Calculated properties

We ran a mean-field microkinetic model on r2SCAN+rVV10//rev-vdW-DF2 (worse than guessing on published processes) on the MoO2Br2/(CH3)2NNH2 thermal ALD process for Mo on Mo(110) (doses: 10 Pa for 2 s then 100 Pa for 10 s, with 5 s purges) (remark: this model missed its lab check; saturation is unsure, as dense layers rebuild the surface; no growth of Mo, with solid MoO2 favoured; that may be false, as this functional puts deposition too far uphill) and found that its net number of Mo atoms deposited per unit area per cycle at 300 °C is 0.00 atoms/nm².
When an O atom (bonded to 3 In; 3.53 Å from the defect) at an O vacancy holding one H (charge -1; as H on metal; the missing O was bonded to 3 In and 1 Ga; nearest metals Ga at 1.5 Å, In at 2.4 Å, In at 2.4 Å, In at 2.5 Å and Ga at 3.6 Å) in amorphous In-Ga oxide (In:Ga = 1:1) is calculated with HSE06 on r2SCAN geometries (remark: such values missed their lab check; a learned potential made the glass; it may ionize in a larger cell; metals trap two of the electrons, and in HSE06 such forms are almost never as stable as charge +1), the oxygen-17 quadrupolar coupling C_Q is 3.52 MHz.
We ran LC-ωPBE-D3(BJ)/SMD//B3LYP-D4 with no outer waters on the aqueous conversion of [Cu(NH3)4(H2O)]³⁺ (square pyramidal, singlet) to [Cu(NH3)4(H2O)2]³⁺ (octahedral, singlet) (water in the balanced reaction taken as liquid) (remark: not checked against measurements) and found that its change in standard Gibbs free energy at 25 °C is -2.7 kJ/mol.
We ran DFT-r2SCAN on the recoil ejection of O from the surface of (100) surface of TiN, initially bare, where 8.4 N per nm² are each replaced by 2 O (O sitting 0.21 Å below the top atom, 3-fold coordinated to substrate Ti, kicked straight out along the normal, lateral cell area 0.71 nm², 0 K) (remark: not checked against measurements) and found that its single-point removal energy of neutral O with no geometry optimization is 9.17 eV.
When the surface reaction H$_2$O* → OH* + H* on the (211) face of iridium at an initial methylcyclopentadienyl (MeCp) coverage of 1.6 nm⁻² (1.82 nm² surface supercell) is calculated with harmonic transition-state theory on optB88-vdW//rev-vdW-DF2 (remark: the same calculation in rev-vdW-DF2 missed its lab check on clean surfaces' barriers; any barrier to entering the layer is left out), the log₁₀ of the reaction probability per gas-surface collision at 300 °C, without blocking by the layer is -1.4.
We ran r2SCAN+rVV10 with HSE06 band edges + a hydrogenic model with r2SCAN's band mass on B at the Te position in α-Sb$_2$Te$_3$ (Wyckoff position 6c, coordinated by 3 Sb at an average distance of 3.00 Å) (remark: an unsure finite-size correction; spin-orbit coupling matters here, and is left out; this method missed its lab check) and found that its E(-1/0) - E$_{VBM}$ is 0.00 eV and its E$_{CBM}$ - E(-1/0) is 0.43 eV.
We ran LAK on r2SCAN geometries on an O atom (bonded to 1 Ga and 2 Zn; 3.12 Å from the defect) at an O vacancy (charge 0; the missing O was bonded to 2 In and 2 Zn; nearest metals Zn at 1.6 Å, Zn at 1.8 Å, In at 1.8 Å, In at 2.5 Å and Zn at 3.7 Å) in amorphous In-Ga-Zn oxide (In:Ga:Zn = 3:1:1) (remark: such values missed their lab check; a learned potential made the glass) and found that its oxygen-17 quadrupolar coupling C_Q is 4.87 MHz.
We ran rev-vdW-DF2 on gaseous Ga2(NiPr2)2H4 (from the crystal, s.g. C2/c, 2 f.u./primitive cell, hypothetical packing copied from the Al compound) and found that its lowest ω$_{harm}$ is 9 cm^-1.
When CH$_3$CH$_2$I on Ru(0001) with 2.9 TMM nm⁻² preadsorbed (1.02 nm² cell, tmm: trimethylenemethane) is calculated with r2SCAN+rVV10//rev-vdW-DF2 (remark: the same calculation in rev-vdW-DF2 missed its lab check on clean surfaces), the ΔE$_{ads}$ (negative for stable adsorption) is -0.40 eV.
When a C atom (in C5H7O2; bonded to H and 2 C) of reacted acetylacetone (enol) (split into C5H7O2 (on La) and H (on O)) on hydroxylated hexagonal La$_2$O$_3$(0001) surface at a coverage of 10.0 OH nm⁻² (surface coverage 0.83 nm⁻²) is calculated with r2SCAN+rVV10 (remark: one of several forms of this termination; the surface is metastable, as it has a lower form; other products may be lower), the d(C–H) is 1.08 Å, the d$_{min}$(C–C) is 1.40 Å, the largest bond length d(C–C) is 1.42 Å and the vertical offset Δz from the highest non-H atom of the pre-adsorption surface is 2.3 Å.
When a Zn atom (bonded to 4 O; to 3 O without the defect; 3.47 Å from the defect) at an O vacancy holding one H (charge +1; as H on metal; the missing O was bonded to 2 Ga and 1 Zn; nearest metals Ga at 1.7 Å, Zn at 2.2 Å, Ga at 2.9 Å, Ga at 3.0 Å and Zn at 3.3 Å) in non-crystalline In–Ga–Zn oxide with [In]:[Ga]:[Zn] = 1:2:1 is calculated with LAK on r2SCAN geometries (remark: such values missed their lab check; a learned potential made the glass; includes a lasting rearrangement of the glass), the ⁶⁷Zn quadrupole coupling constant (C_Q) is 35.7 MHz.
When the etch step (*Si)(*SiH)2Si• + NF3(g) → (*Si)(*SiH)2SiF + NF2(g) (the dangling bond taking F from NF3) on H-Si(110) surface with each top Si atom singly terminated (1.25 nm² supercell) is calculated with r2SCAN+rVV10, the new Si-F bond length in the product is 1.62 Å.
When the gas-phase dissociative electron attachment e⁻ + Ti(CH2tBu)Cl3 → TiCl3 + CH2tBu⁻ is calculated with r2SCAN-D4//ωB97X-D3(BJ) (remark: not checked against measurements), the thermochemical onset at 0 K is 2.24 eV.
We ran RPBE//rev-vdW-DF2 on the reaction Si2Cl6* → 2 SiCl3* on Ni-terminated δ-Ni2Si(100) (axes b < a < c) precovered with 1.9 PF3 per nm² (1.05 nm² surface supercell) (remark: close to its periodic image, so may depend on the cell's size; any barrier to entering the layer is left out; only an estimate, as no saddle converged) and found that its E$_{TS}$ relative to the gas-phase reactant is 2.17 eV.
We ran r2SCAN+rVV10 on the etch step (*O)3SiF + HF(g) + NH3(g) → (*O)2SiF2 + *OH + NH3(g) (HF breaking the Si-O back bond, with NH3 as the proton's relay) on a-SiO$_2$ surface at a coverage of 4.1 F nm⁻² (Si site, starting coordination 1 F (1.56 Å) + 3 O (1.61, 1.62, 1.64 Å), rupture of the 1.64 Å bond, lateral cell area 1.45 nm²) (remark: one edge is a state of the slab's back; one patch of a glass that a learned potential made; one site of one small amorphous model; the surface is metastable, as it has a lower form) and found that its highest occupied level of the slab relative to the vacuum level before reaction is -8.84 eV, its pre-reaction lowest unoccupied energy level of the slab with respect to vacuum is -2.35 eV, its vacuum-aligned highest occupied level of the product slab, free of gaseous products is -8.89 eV and its E$_{LUMO}$ − E$_{vac}$ of the slab (after the step, any gaseous product desorbed) is -2.37 eV.
When a shorted capacitor of polar (Pca21) Hf0.5Zr0.5O2 (001) between Mo(110) electrodes (8 cation planes thick, ordered alloy, bcc Mo strained to fit the film, single domain, polarization counted from cubic fluorite, with Ge in place of all the outermost cations at its top interface) is calculated with PBEsol with a finer k-mesh on r2SCAN+rVV10 geometries (remark: not checked against measurements; an interface reacted), the energy difference between polarization states (up minus down) is -0.27 J/m².